* gas-phase reaction Al(CH3)ClF → AlF + CH3Cl: ωB97M-V//PBE0-D3(BJ) (remark: not checked against measurements) enthalpy of reaction at 298 K 276.0 kJ mol⁻¹
* dissociation of adsorbed CH<sub>3</sub>O into CH<sub>3</sub>* and O* on Si-terminated NiSi<sub>2</sub>(111): r²SCAN+rVV10//rev-vdW-DF2 (remark: not checked against measurements) surface reaction energy ΔE, each adsorbate in its own cell -0.21 eV
* a rearranged form of amorphous Al2O3 with OH, after replacing 3.6 OH per nm² by Br, 1.11 nm² cell: r²SCAN+rVV10 (remark: a rebuilt layer, which a real surface needn't reach; one patch of a glass that a learned potential made) N<sub>broken</sub> (back bonds, per cell) 7
* SiN:H (Si-rich, amorphous, H content 13 at.%, model Si<sub>52</sub>N<sub>56</sub>H<sub>16</sub>), reaction Si-Si + H2O → Si-OH + H-Si of one molecule with one Si-Si bond, lowest located in a site search for this bond type: r²SCAN+rVV10 (remark: this method missed its lab check on reaction energies; the glass is a bond-switching model) reaction energy relative to the gas-phase molecule and the pristine glass (negative = exothermic) -3.05 eV